Relaxed structures from a DFT study of these cases:
- tricarbonyl(trimethylenemethane)ruthenium adsorbed on Si(100)-(2×1), with one NH2 and one H on each dimer, and every NH2 on the same side of the row
- the reaction N-H* + Ru(tmm)(CO)3 → N-Ru(CO)3(tmm·H)* (Ru(tmm)(CO)3 = tricarbonyl(trimethylenemethane)ruthenium) on Si(100)-(2×1), with one NH2 and one H on each dimer, and every NH2 on the same side of the row
- the reaction Ru(tmm)(CO)3 → Ru(tmm)(CO)2* + CO (Ru(tmm)(CO)3 = tricarbonyl(trimethylenemethane)ruthenium) on Si(100)-(2×1), with one NH2 and one H on each dimer, and every NH2 on the same side of the row
- the reaction Si-H* + Ru(tmm)(CO)3 → Si-Ru(CO)3(tmm·H)* (Ru(tmm)(CO)3 = tricarbonyl(trimethylenemethane)ruthenium) on Si(100)-(2×1), with one NH2 and one H on each dimer, and every NH2 on the same side of the row

They can include metastable forms and reference structures, such as a clean host or a free molecule. Learned potentials proposed many of the starting structures, and made any amorphous part.

A slab (C7H34N4O3RuSi56), relaxed in r2SCAN+rVV10 with the first 32 atoms held:
105
Lattice="10.8715 0 0 0 10.8715 0 0 0 32.5" pbc="T T F"
H 0.806 0.806 6.006
H 6.239 0.804 6
H 1.912 1.912 6.006
H 7.35 1.914 6
H 3.524 3.524 6.006
H 8.957 3.522 6
H 4.63 4.63 6.006
H 10.068 4.632 6
H 0.804 6.239 6
H 6.242 6.242 6.006
H 7.348 7.348 6.006
H 1.914 7.35 6
H 3.522 8.957 6
H 8.959 8.959 6.006
H 4.632 10.068 6
H 10.066 10.066 6.006
Si 0 0 6.928
Si 5.436 0 6.928
Si 2.718 2.718 6.928
Si 8.154 2.718 6.928
Si 0 5.436 6.928
Si 5.436 5.436 6.928
Si 2.718 8.154 6.928
Si 8.154 8.154 6.928
Si 4.077 1.359 8.287
Si 9.513 1.359 8.287
Si 1.359 4.077 8.287
Si 6.795 4.077 8.287
Si 4.077 6.795 8.287
Si 9.513 6.795 8.287
Si 1.359 9.513 8.287
Si 6.795 9.513 8.287
Si 8.133 0.023 9.641
Si 5.459 2.702 9.644
Si 10.849 2.739 9.645
Si 8.173 5.411 9.643
Si 2.697 5.461 9.643
Si 0.028 8.135 9.644
Si 5.409 8.177 9.645
Si 2.736 10.846 9.645
Si 1.354 1.352 10.925
Si 4.083 4.089 10.923
Si 6.785 6.788 10.919
Si 9.522 9.522 10.919
Si 6.796 1.359 11.074
Si 9.511 4.076 11.08
Si 1.369 6.802 11.081
Si 4.064 9.504 11.086
Si 2.735 2.708 12.22
Si 8.168 8.141 12.21
Si 10.868 0.002 12.264
Si 5.428 5.447 12.266
Si 8.159 2.706 12.478
Si 0.014 5.436 12.462
Si 2.722 8.143 12.512
Si 5.432 10.868 12.461
Si 4.002 1.415 13.718
Si 1.446 4 13.687
Si 6.728 4.135 13.717
Si 9.446 6.855 13.705
Si 6.871 9.429 13.671
Si 9.579 1.293 13.758
Si 4.151 6.723 13.796
Si 1.284 9.582 13.753
Si 2.192 0.532 14.935
Si 4.938 3.203 14.93
Si 7.661 5.924 14.912
Si 10.325 8.665 14.93
Si 0.492 2.27 14.959
Si 3.212 4.885 14.978
Si 5.99 7.667 14.957
Si 8.608 10.359 14.954
H 2.58 0.18 16.335
H 5.31 2.832 16.334
H 8.033 5.574 16.32
H 10.627 8.274 16.346
N 0.064 2.916 16.507
N 2.697 5.09 16.639
N 5.715 8.251 16.581
N 8.024 10.607 16.587
H 7.272 0.408 16.685
H 2.083 5.873 16.83
H 0.767 3.511 16.933
H 6.437 8.901 16.889
H 1.681 8.365 17.091
H 10.515 2.31 17.196
H 3.506 8.632 17.188
H 3.423 5.077 17.344
H 5.592 7.534 17.286
H 8.72 10.79 17.298
C 2.574 8.429 17.703
O 10.656 0.256 18.451
O 4.367 0.92 18.735
C 0.729 10.62 18.865
C 3.561 0.167 19.037
H 0.436 7.564 19.047
C 2.598 7.736 18.953
H 4.681 8.226 19.327
Ru 2.264 9.709 19.513
C 1.341 7.668 19.635
C 3.721 8.029 19.79
H 1.31 7.259 20.637
H 3.746 7.626 20.794
C 2.083 10.188 21.359
O 1.974 10.437 22.471

A slab (C7H34N4O3RuSi56), relaxed in r2SCAN+rVV10 with the first 32 atoms held:
105
Lattice="10.8715 0 0 0 10.8715 0 0 0 32.5" pbc="T T F"
H 0.806 0.806 6.006
H 6.239 0.804 6
H 1.912 1.912 6.006
H 7.35 1.914 6
H 3.524 3.524 6.006
H 8.957 3.522 6
H 4.63 4.63 6.006
H 10.068 4.632 6
H 0.804 6.239 6
H 6.242 6.242 6.006
H 7.348 7.348 6.006
H 1.914 7.35 6
H 3.522 8.957 6
H 8.959 8.959 6.006
H 4.632 10.068 6
H 10.066 10.066 6.006
Si 0 0 6.928
Si 5.436 0 6.928
Si 2.718 2.718 6.928
Si 8.154 2.718 6.928
Si 0 5.436 6.928
Si 5.436 5.436 6.928
Si 2.718 8.154 6.928
Si 8.154 8.154 6.928
Si 4.077 1.359 8.287
Si 9.513 1.359 8.287
Si 1.359 4.077 8.287
Si 6.795 4.077 8.287
Si 4.077 6.795 8.287
Si 9.513 6.795 8.287
Si 1.359 9.513 8.287
Si 6.795 9.513 8.287
Si 8.13 0.022 9.644
Si 5.456 2.691 9.644
Si 10.849 2.741 9.643
Si 8.177 5.417 9.644
Si 2.694 5.459 9.642
Si 0.019 8.131 9.644
Si 5.414 8.179 9.644
Si 2.745 10.851 9.644
Si 1.364 1.364 10.918
Si 4.071 4.072 10.917
Si 6.8 6.804 10.922
Si 9.505 9.507 10.923
Si 6.788 1.35 11.083
Si 9.514 4.08 11.08
Si 1.358 6.795 11.079
Si 4.085 9.52 11.085
Si 2.713 2.723 12.25
Si 5.443 5.428 12.218
Si 0.014 10.858 12.221
Si 8.147 8.16 12.263
Si 8.154 2.709 12.465
Si 0.006 5.432 12.482
Si 2.728 8.151 12.468
Si 5.447 10.861 12.506
Si 9.6 1.282 13.689
Si 4 1.432 13.73
Si 1.436 4.019 13.749
Si 6.732 4.148 13.709
Si 4.173 6.728 13.698
Si 9.447 6.861 13.727
Si 1.302 9.583 13.717
Si 6.883 9.444 13.787
Si 2.184 0.528 14.926
Si 4.926 3.245 14.916
Si 7.66 5.923 14.94
Si 10.385 8.651 14.933
Si 0.465 2.238 14.954
Si 3.247 4.967 14.957
Si 5.954 7.624 14.98
Si 8.717 10.391 14.977
O 5.39 0.033 16.198
H 2.529 0.149 16.336
H 5.304 2.921 16.33
H 8.021 5.536 16.339
H 10.768 8.281 16.334
N 10.742 2.695 16.518
N 8.539 0.086 16.624
N 3.008 5.462 16.619
H 8.028 0.955 16.726
N 5.547 7.944 16.66
H 2.35 6.215 16.776
H 4.841 8.663 16.761
H 10.266 1.967 17.038
H 0.469 3.231 17.131
H 5.182 7.108 17.11
C 5.316 0.345 17.297
H 2.847 4.732 17.301
H 8.176 10.291 17.296
O 2.873 2.771 18.702
C 3.742 2.042 18.876
Ru 5.17 0.802 19.136
H 3.995 9.07 19.06
C 6.588 2.092 19.153
O 7.456 2.835 19.173
H 6.438 9.124 19.223
C 3.95 9.899 19.756
C 6.353 9.94 19.933
H 2.967 10.156 20.13
H 7.259 10.23 20.451
C 5.094 10.168 20.572
C 5.011 0.49 21.355
H 4.052 0.775 21.771
H 5.885 0.814 21.906

A slab (C7H34N4O3RuSi56), relaxed in r2SCAN+rVV10 with the first 32 atoms held:
105
Lattice="10.8715 0 0 0 10.8715 0 0 0 32.5" pbc="T T F"
H 0.806 0.806 6.006
H 6.239 0.804 6
H 1.912 1.912 6.006
H 7.35 1.914 6
H 3.524 3.524 6.006
H 8.957 3.522 6
H 4.63 4.63 6.006
H 10.068 4.632 6
H 0.804 6.239 6
H 6.242 6.242 6.006
H 7.348 7.348 6.006
H 1.914 7.35 6
H 3.522 8.957 6
H 8.959 8.959 6.006
H 4.632 10.068 6
H 10.066 10.066 6.006
Si 0 0 6.928
Si 5.436 0 6.928
Si 2.718 2.718 6.928
Si 8.154 2.718 6.928
Si 0 5.436 6.928
Si 5.436 5.436 6.928
Si 2.718 8.154 6.928
Si 8.154 8.154 6.928
Si 4.077 1.359 8.287
Si 9.513 1.359 8.287
Si 1.359 4.077 8.287
Si 6.795 4.077 8.287
Si 4.077 6.795 8.287
Si 9.513 6.795 8.287
Si 1.359 9.513 8.287
Si 6.795 9.513 8.287
Si 8.132 0.022 9.644
Si 5.461 2.699 9.642
Si 10.849 2.741 9.644
Si 8.174 5.411 9.645
Si 2.693 5.46 9.641
Si 0.024 8.136 9.644
Si 5.414 8.176 9.645
Si 2.738 10.847 9.645
Si 1.355 1.357 10.922
Si 4.079 4.083 10.914
Si 6.792 6.79 10.923
Si 9.518 9.519 10.925
Si 6.798 1.361 11.077
Si 9.51 4.073 11.084
Si 1.359 6.798 11.078
Si 4.074 9.509 11.082
Si 2.739 2.705 12.223
Si 5.424 5.441 12.248
Si 8.175 8.135 12.23
Si 10.866 0.012 12.256
Si 8.158 2.707 12.489
Si 0.005 5.433 12.473
Si 2.721 8.143 12.485
Si 5.443 10.87 12.468
Si 4.01 1.416 13.726
Si 1.446 3.995 13.689
Si 6.718 4.145 13.712
Si 9.443 6.845 13.739
Si 6.877 9.428 13.687
Si 1.295 9.586 13.718
Si 9.578 1.286 13.771
Si 4.138 6.718 13.76
Si 2.205 0.51 14.933
Si 4.934 3.215 14.935
Si 7.614 5.944 14.922
Si 10.376 8.656 14.926
Si 0.511 2.249 14.953
Si 3.205 4.899 14.974
Si 5.925 7.691 14.954
Si 8.639 10.328 14.967
H 2.576 0.142 16.336
H 5.313 2.851 16.34
H 7.942 5.531 16.319
H 10.771 8.314 16.332
N 0.122 2.888 16.527
N 5.491 8.323 16.507
N 2.679 5.134 16.632
N 8.111 10.548 16.623
H 7.405 0.388 16.77
H 1.99 5.862 16.787
H 6.198 8.901 16.95
H 0.893 3.389 16.959
H 10.548 2.276 17.197
H 5.062 7.713 17.187
H 3.405 5.221 17.332
H 8.839 10.688 17.312
H 10.28 5.322 17.379
H 9.39 6.904 17.693
C 9.893 6.036 18.099
O 8.295 2.333 18.398
C 8.448 3.357 18.891
O 5.986 6.168 18.998
H 0.538 4.175 19.262
C 7.015 5.753 19.287
C 10.475 6.126 19.399
Ru 8.729 5.041 19.739
C 0.088 4.892 19.937
H 9.265 7.839 19.951
C 9.758 6.949 20.323
H 0.438 4.87 20.961
H 10.077 6.976 21.358
C 8.295 4.473 21.514
O 8.068 4.154 22.59

A slab (C7H34N4O3RuSi56), relaxed in r2SCAN+rVV10 with the first 32 atoms held:
105
Lattice="10.8715 0 0 0 10.8715 0 0 0 32.5" pbc="T T F"
H 0.806 0.806 6.006
H 6.239 0.804 6
H 1.912 1.912 6.006
H 7.35 1.914 6
H 3.524 3.524 6.006
H 8.957 3.522 6
H 4.63 4.63 6.006
H 10.068 4.632 6
H 0.804 6.239 6
H 6.242 6.242 6.006
H 7.348 7.348 6.006
H 1.914 7.35 6
H 3.522 8.957 6
H 8.959 8.959 6.006
H 4.632 10.068 6
H 10.066 10.066 6.006
Si 0 0 6.928
Si 5.436 0 6.928
Si 2.718 2.718 6.928
Si 8.154 2.718 6.928
Si 0 5.436 6.928
Si 5.436 5.436 6.928
Si 2.718 8.154 6.928
Si 8.154 8.154 6.928
Si 4.077 1.359 8.287
Si 9.513 1.359 8.287
Si 1.359 4.077 8.287
Si 6.795 4.077 8.287
Si 4.077 6.795 8.287
Si 9.513 6.795 8.287
Si 1.359 9.513 8.287
Si 6.795 9.513 8.287
Si 8.13 0.025 9.643
Si 5.457 2.693 9.642
Si 10.849 2.741 9.644
Si 8.179 5.416 9.644
Si 2.696 5.458 9.643
Si 0.019 8.131 9.643
Si 5.414 8.176 9.645
Si 2.742 10.851 9.644
Si 1.36 1.36 10.921
Si 4.075 4.071 10.918
Si 6.8 6.799 10.922
Si 9.507 9.513 10.919
Si 6.792 1.359 11.081
Si 9.514 4.079 11.083
Si 1.357 6.794 11.077
Si 4.081 9.516 11.083
Si 2.716 2.718 12.245
Si 5.453 5.417 12.226
Si 8.149 8.165 12.25
Si 0.008 10.86 12.231
Si 8.159 2.71 12.476
Si 0.009 5.432 12.484
Si 2.719 8.15 12.471
Si 5.444 10.868 12.489
Si 9.602 1.286 13.708
Si 4.002 1.426 13.725
Si 1.445 4.013 13.747
Si 6.739 4.145 13.732
Si 4.162 6.713 13.687
Si 9.445 6.87 13.717
Si 1.298 9.584 13.728
Si 6.875 9.453 13.76
Si 2.208 0.508 14.946
Si 4.933 3.219 14.931
Si 7.64 5.971 14.919
Si 10.371 8.659 14.938
Si 0.504 2.224 14.963
Si 3.255 4.954 14.964
Si 5.896 7.667 14.952
Si 8.69 10.391 14.978
H 2.579 0.136 16.346
H 5.294 2.832 16.334
H 8.048 5.624 16.317
H 10.737 8.283 16.343
N 5.255 8.106 16.5
N 8.441 0.026 16.638
N 0.113 2.677 16.602
N 2.997 5.485 16.611
H 10.641 3.617 16.738
H 2.377 6.28 16.712
H 7.712 0.713 16.796
H 4.7 7.395 16.963
H 10.394 2.017 17.095
H 2.674 4.766 17.249
H 5.844 8.581 17.167
H 8.356 10.167 17.333
H 8.139 3.404 17.589
H 6.58 4.308 17.941
O 0.246 5.655 18.159
C 7.489 3.865 18.326
C 10.168 5.478 18.775
O 7.351 7.871 18.978
C 7.796 6.86 19.283
H 9.485 2.499 19.456
C 7.518 3.394 19.674
Ru 8.575 5.189 19.783
C 8.805 2.985 20.146
H 5.819 4.607 20.26
C 6.75 4.168 20.598
H 8.92 2.723 21.19
C 9.275 5.769 21.467
H 6.814 3.937 21.654
O 9.681 6.084 22.488

A slab (C7H34N4O3RuSi56), relaxed in r2SCAN+rVV10 with the first 32 atoms held:
105
Lattice="10.8715 0 0 0 10.8715 0 0 0 32.5" pbc="T T F"
H 0.806 0.806 6.006
H 6.239 0.804 6
H 1.912 1.912 6.006
H 7.35 1.914 6
H 3.524 3.524 6.006
H 8.957 3.522 6
H 4.63 4.63 6.006
H 10.068 4.632 6
H 0.804 6.239 6
H 6.242 6.242 6.006
H 7.348 7.348 6.006
H 1.914 7.35 6
H 3.522 8.957 6
H 8.959 8.959 6.006
H 4.632 10.068 6
H 10.066 10.066 6.006
Si 0 0 6.928
Si 5.436 0 6.928
Si 2.718 2.718 6.928
Si 8.154 2.718 6.928
Si 0 5.436 6.928
Si 5.436 5.436 6.928
Si 2.718 8.154 6.928
Si 8.154 8.154 6.928
Si 4.077 1.359 8.287
Si 9.513 1.359 8.287
Si 1.359 4.077 8.287
Si 6.795 4.077 8.287
Si 4.077 6.795 8.287
Si 9.513 6.795 8.287
Si 1.359 9.513 8.287
Si 6.795 9.513 8.287
Si 8.132 0.023 9.641
Si 5.458 2.702 9.645
Si 10.849 2.739 9.645
Si 8.174 5.411 9.644
Si 2.696 5.461 9.644
Si 0.028 8.132 9.643
Si 5.409 8.176 9.644
Si 2.736 10.848 9.645
Si 1.356 1.356 10.926
Si 4.079 4.087 10.925
Si 6.786 6.788 10.918
Si 9.52 9.518 10.915
Si 6.796 1.361 11.074
Si 9.515 4.078 11.081
Si 1.367 6.8 11.083
Si 4.066 9.505 11.085
Si 2.725 2.716 12.232
Si 8.168 8.14 12.211
Si 5.428 5.445 12.262
Si 10.87 10.869 12.254
Si 8.161 2.709 12.477
Si 0.017 5.433 12.473
Si 2.722 8.143 12.507
Si 5.434 10.868 12.461
Si 9.577 1.281 13.746
Si 4.006 1.419 13.717
Si 1.436 3.994 13.718
Si 6.73 4.139 13.717
Si 9.446 6.858 13.708
Si 6.872 9.428 13.674
Si 1.283 9.582 13.747
Si 4.146 6.717 13.787
Si 2.204 0.523 14.935
Si 4.942 3.204 14.931
Si 7.652 5.937 14.914
Si 10.332 8.665 14.934
Si 0.488 2.223 14.971
Si 3.215 4.887 14.992
Si 5.966 7.676 14.955
Si 8.61 10.356 14.958
H 2.58 0.166 16.332
H 5.322 2.831 16.332
H 8.032 5.574 16.319
H 10.649 8.271 16.345
N 0.044 2.586 16.613
N 5.629 8.284 16.552
N 8.028 10.617 16.585
H 7.235 0.371 16.668
N 2.751 5.105 16.661
H 9.974 2.918 16.774
H 2.167 5.899 16.892
H 6.379 8.856 16.933
H 0.699 3.169 17.122
H 5.317 7.617 17.245
H 3.349 8.925 17.243
H 8.716 10.863 17.285
H 3.475 5.012 17.361
H 1.607 8.337 17.382
C 2.534 8.597 17.878
O 3.688 1.51 18.68
O 10.238 10.788 18.939
C 3.116 0.59 19.046
C 2.834 7.995 19.139
H 4.813 8.885 19.228
C 0.437 10.484 19.212
H 0.771 7.432 19.51
Ru 2.195 9.903 19.672
C 3.971 8.541 19.816
C 1.701 7.736 19.974
H 4.193 8.206 20.822
H 1.865 7.389 20.987
C 2.134 10.422 21.511
O 2.106 10.694 22.622

A slab (C7H34N4O3RuSi56), relaxed in r2SCAN+rVV10 with the first 32 atoms held:
105
Lattice="10.8715 0 0 0 10.8715 0 0 0 32.5" pbc="T T F"
H 0.806 0.806 6.006
H 6.239 0.804 6
H 1.912 1.912 6.006
H 7.35 1.914 6
H 3.524 3.524 6.006
H 8.957 3.522 6
H 4.63 4.63 6.006
H 10.068 4.632 6
H 0.804 6.239 6
H 6.242 6.242 6.006
H 7.348 7.348 6.006
H 1.914 7.35 6
H 3.522 8.957 6
H 8.959 8.959 6.006
H 4.632 10.068 6
H 10.066 10.066 6.006
Si 0 0 6.928
Si 5.436 0 6.928
Si 2.718 2.718 6.928
Si 8.154 2.718 6.928
Si 0 5.436 6.928
Si 5.436 5.436 6.928
Si 2.718 8.154 6.928
Si 8.154 8.154 6.928
Si 4.077 1.359 8.287
Si 9.513 1.359 8.287
Si 1.359 4.077 8.287
Si 6.795 4.077 8.287
Si 4.077 6.795 8.287
Si 9.513 6.795 8.287
Si 1.359 9.513 8.287
Si 6.795 9.513 8.287
Si 8.131 0.022 9.644
Si 5.459 2.694 9.644
Si 10.848 2.742 9.643
Si 8.177 5.414 9.644
Si 2.694 5.459 9.642
Si 0.021 8.133 9.645
Si 5.415 8.177 9.644
Si 2.74 10.851 9.644
Si 1.357 1.362 10.92
Si 4.074 4.076 10.916
Si 6.799 6.797 10.921
Si 9.513 9.516 10.924
Si 6.796 1.357 11.082
Si 9.512 4.076 11.083
Si 1.357 6.794 11.079
Si 4.078 9.514 11.08
Si 0.001 0.004 12.242
Si 2.719 2.717 12.238
Si 5.44 5.43 12.229
Si 8.158 8.155 12.245
Si 8.163 2.706 12.482
Si 0.007 5.427 12.481
Si 2.723 8.148 12.472
Si 5.444 10.864 12.482
Si 9.607 1.299 13.745
Si 4.007 1.426 13.719
Si 1.451 4.014 13.735
Si 6.721 4.135 13.714
Si 4.169 6.732 13.714
Si 9.45 6.862 13.726
Si 6.889 9.453 13.741
Si 1.293 9.582 13.717
Si 2.215 0.5 14.934
Si 4.925 3.22 14.934
Si 7.634 5.938 14.91
Si 10.37 8.663 14.934
Si 0.535 2.235 14.984
Si 3.252 4.956 14.958
Si 5.952 7.668 14.963
Si 8.683 10.39 14.984
H 2.597 0.119 16.332
H 5.283 2.845 16.336
H 7.994 5.548 16.307
H 10.763 8.304 16.333
N 0.275 2.709 16.639
N 2.977 5.46 16.609
N 5.633 8.118 16.619
N 8.406 10.861 16.634
H 2.422 6.3 16.722
H 7.944 0.874 16.8
H 10.657 3.578 16.81
H 5.215 9.028 16.763
H 2.616 4.741 17.226
H 10.069 5.987 17.157
H 5.126 7.432 17.166
H 10.778 1.996 17.256
H 8.028 10.157 17.256
O 7.709 3.033 17.753
H 7.954 6.868 18.131
H 0.68 5.797 18.231
C 10.487 5.978 18.157
C 8.288 3.722 18.464
C 8.438 6.844 19.1
C 9.862 6.773 19.171
Ru 9.285 4.832 19.656
H 7.904 7.323 19.911
C 10.623 3.528 20.069
O 0.587 2.785 20.308
C 10.4 6.595 20.482
H 0.592 6.423 20.592
C 8.17 4.545 21.185
H 9.905 7.071 21.32
O 7.503 4.424 22.106

A slab (H28N4Si56), relaxed in r2SCAN+rVV10 with the first 32 atoms held:
88
Lattice="10.8715 0 0 0 10.8715 0 0 0 32.5" pbc="T T F"
H 0.806 0.806 6.006
H 6.239 0.804 6
H 1.912 1.912 6.006
H 7.35 1.914 6
H 3.524 3.524 6.006
H 8.957 3.522 6
H 4.63 4.63 6.006
H 10.068 4.632 6
H 0.804 6.239 6
H 6.242 6.242 6.006
H 7.348 7.348 6.006
H 1.914 7.35 6
H 3.522 8.957 6
H 8.959 8.959 6.006
H 4.632 10.068 6
H 10.066 10.066 6.006
Si 0 0 6.928
Si 5.436 0 6.928
Si 2.718 2.718 6.928
Si 8.154 2.718 6.928
Si 0 5.436 6.928
Si 5.436 5.436 6.928
Si 2.718 8.154 6.928
Si 8.154 8.154 6.928
Si 4.077 1.359 8.287
Si 9.513 1.359 8.287
Si 1.359 4.077 8.287
Si 6.795 4.077 8.287
Si 4.077 6.795 8.287
Si 9.513 6.795 8.287
Si 1.359 9.513 8.287
Si 6.795 9.513 8.287
Si 8.131 0.023 9.643
Si 5.454 2.697 9.644
Si 10.85 2.742 9.645
Si 8.179 5.414 9.644
Si 2.694 5.459 9.645
Si 0.023 8.129 9.642
Si 5.413 8.177 9.644
Si 2.742 10.851 9.644
Si 1.364 1.364 10.921
Si 4.072 4.076 10.924
Si 6.797 6.796 10.919
Si 9.511 9.508 10.916
Si 6.792 1.36 11.078
Si 9.518 4.082 11.084
Si 1.356 6.793 11.083
Si 4.076 9.513 11.081
Si 5.443 5.43 12.233
Si 8.157 8.151 12.241
Si 0.012 10.858 12.225
Si 2.715 2.721 12.253
Si 8.157 2.717 12.472
Si 0.007 5.433 12.494
Si 2.721 8.145 12.476
Si 5.442 10.867 12.478
Si 9.597 1.281 13.694
Si 4.006 1.422 13.725
Si 6.735 4.152 13.725
Si 4.168 6.727 13.716
Si 9.438 6.866 13.734
Si 6.881 9.448 13.729
Si 1.295 9.581 13.724
Si 1.442 4.013 13.759
Si 2.201 0.516 14.932
Si 4.942 3.216 14.929
Si 10.364 8.666 14.939
Si 0.469 2.229 14.958
Si 3.262 4.947 14.972
Si 7.64 5.948 14.95
Si 5.944 7.673 14.967
Si 8.675 10.395 14.962
H 2.583 0.131 16.331
H 5.312 2.846 16.336
H 8.012 5.57 16.348
H 10.743 8.293 16.341
N 10.724 2.693 16.509
N 8.381 0.068 16.597
N 3.029 5.434 16.635
N 5.594 8.174 16.599
H 7.786 0.884 16.68
H 5.158 9.082 16.699
H 2.327 6.137 16.826
H 10.206 1.989 17.021
H 0.426 3.243 17.131
H 5.085 7.501 17.16
H 8.053 10.233 17.245
H 2.988 4.71 17.339

A slab (H28N4Si56), relaxed in r2SCAN+rVV10 with the first 32 atoms held:
88
Lattice="10.8715 0 0 0 10.8715 0 0 0 32.5" pbc="T T F"
H 0.806 0.806 6.006
H 6.239 0.804 6
H 1.912 1.912 6.006
H 7.35 1.914 6
H 3.524 3.524 6.006
H 8.957 3.522 6
H 4.63 4.63 6.006
H 10.068 4.632 6
H 0.804 6.239 6
H 6.242 6.242 6.006
H 7.348 7.348 6.006
H 1.914 7.35 6
H 3.522 8.957 6
H 8.959 8.959 6.006
H 4.632 10.068 6
H 10.066 10.066 6.006
Si 0 0 6.928
Si 5.436 0 6.928
Si 2.718 2.718 6.928
Si 8.154 2.718 6.928
Si 0 5.436 6.928
Si 5.436 5.436 6.928
Si 2.718 8.154 6.928
Si 8.154 8.154 6.928
Si 4.077 1.359 8.287
Si 9.513 1.359 8.287
Si 1.359 4.077 8.287
Si 6.795 4.077 8.287
Si 4.077 6.795 8.287
Si 9.513 6.795 8.287
Si 1.359 9.513 8.287
Si 6.795 9.513 8.287
Si 8.131 0.024 9.644
Si 5.46 2.699 9.642
Si 10.848 2.74 9.645
Si 8.174 5.411 9.644
Si 2.695 5.46 9.644
Si 0.024 8.135 9.643
Si 5.412 8.176 9.645
Si 2.738 10.847 9.644
Si 1.355 1.355 10.921
Si 4.082 4.083 10.92
Si 6.792 6.791 10.92
Si 9.518 9.519 10.921
Si 6.796 1.363 11.079
Si 9.508 4.074 11.083
Si 1.36 6.799 11.079
Si 4.073 9.509 11.083
Si 2.734 2.705 12.223
Si 8.17 8.141 12.225
Si 10.87 0.003 12.254
Si 5.434 5.439 12.253
Si 8.156 2.71 12.489
Si 0.004 5.434 12.47
Si 2.72 8.146 12.49
Si 5.44 10.87 12.47
Si 4.004 1.416 13.725
Si 1.439 3.994 13.689
Si 6.729 4.151 13.73
Si 9.44 6.852 13.726
Si 6.875 9.43 13.69
Si 1.293 9.586 13.732
Si 9.578 1.282 13.755
Si 4.144 6.717 13.755
Si 2.198 0.52 14.941
Si 4.931 3.215 14.929
Si 7.635 5.954 14.94
Si 10.366 8.652 14.932
Si 0.491 2.253 14.954
Si 3.205 4.897 14.961
Si 5.929 7.687 14.955
Si 8.639 10.336 14.964
H 2.574 0.151 16.342
H 5.291 2.85 16.34
H 8.009 5.584 16.341
H 10.726 8.286 16.342
N 0.04 2.89 16.501
N 5.473 8.311 16.507
N 2.696 5.141 16.621
N 8.119 10.581 16.62
H 7.447 0.449 16.781
H 2.054 5.903 16.796
H 0.738 3.466 16.958
H 6.17 8.875 16.98
H 10.439 2.3 17.17
H 4.987 7.716 17.162
H 3.419 5.143 17.326
H 8.838 10.623 17.329

A slab (C7H34N4O3RuSi56), relaxed in r2SCAN+rVV10 with the first 32 atoms held:
105
Lattice="10.8715 0 0 0 10.8715 0 0 0 32.5" pbc="T T F"
H 0.806 0.806 6.005
H 6.239 0.804 6
H 1.912 1.912 6.005
H 7.35 1.914 6
H 3.524 3.524 6.005
H 8.957 3.522 6
H 4.63 4.63 6.005
H 10.068 4.632 6
H 0.804 6.239 6
H 6.242 6.242 6.005
H 7.348 7.348 6.005
H 1.914 7.35 6
H 3.522 8.957 6
H 8.959 8.959 6.005
H 4.632 10.068 6
H 10.066 10.066 6.005
Si 0 0 6.928
Si 5.436 0 6.928
Si 2.718 2.718 6.928
Si 8.154 2.718 6.928
Si 0 5.436 6.928
Si 5.436 5.436 6.928
Si 2.718 8.154 6.928
Si 8.154 8.154 6.928
Si 4.077 1.359 8.287
Si 9.513 1.359 8.287
Si 1.359 4.077 8.287
Si 6.795 4.077 8.287
Si 4.077 6.795 8.287
Si 9.513 6.795 8.287
Si 1.359 9.513 8.287
Si 6.795 9.513 8.287
Si 5.463 2.696 9.644
Si 10.841 2.753 9.636
Si 8.169 5.414 9.642
Si 2.689 5.459 9.649
Si 0.021 8.131 9.647
Si 5.422 8.177 9.639
Si 2.745 10.844 9.632
Si 8.133 0.016 9.657
Si 1.356 1.361 10.881
Si 4.085 4.083 10.918
Si 6.795 6.796 10.925
Si 9.505 9.488 10.943
Si 6.805 1.373 11.092
Si 9.498 4.081 11.083
Si 1.343 6.792 11.094
Si 4.089 9.514 11.068
Si 0.001 0.019 12.203
Si 2.731 2.691 12.198
Si 5.42 5.465 12.248
Si 8.167 8.097 12.285
Si 8.15 2.744 12.508
Si 10.839 5.433 12.502
Si 2.737 8.15 12.457
Si 5.457 10.861 12.472
Si 1.315 9.606 13.644
Si 9.614 1.295 13.721
Si 4.026 1.432 13.701
Si 1.433 3.978 13.654
Si 6.711 4.225 13.745
Si 6.893 9.43 13.72
Si 4.14 6.739 13.753
Si 9.424 6.826 13.851
Si 2.238 0.49 14.901
Si 0.564 2.215 14.95
Si 4.891 3.262 14.9
Si 3.139 4.949 14.925
Si 10.437 8.693 14.888
Si 8.688 10.375 14.944
Si 5.915 7.705 15.004
Si 7.606 5.943 15.188
O 8.156 2.673 15.832
H 2.606 0.09 16.299
H 5.249 2.858 16.3
H 0.087 8.411 16.257
C 8.111 3.639 16.457
N 2.425 5.376 16.453
N 0.372 2.744 16.608
N 5.499 8.334 16.589
H 4.968 9.198 16.573
N 8.269 10.819 16.58
H 7.86 0.867 16.663
H 8.743 8.103 16.748
H 10.665 3.564 16.751
H 1.945 4.6 16.901
H 10.573 6.214 17.037
H 7.66 10.158 17.045
H 3.004 5.845 17.133
H 5.041 7.693 17.225
H 0.083 2.029 17.267
Ru 8.001 4.99 17.733
C 8.692 8.131 17.834
C 6.113 5.14 17.919
C 10.035 5.929 17.934
H 7.678 8.412 18.117
O 5.005 5.328 18.155
H 9.386 8.904 18.172
C 9.054 6.826 18.454
H 10.608 5.328 18.633
C 8.368 3.685 19.083
C 8.296 6.405 19.555
O 8.543 2.809 19.799
H 7.463 7.019 19.876
H 8.719 5.757 20.31
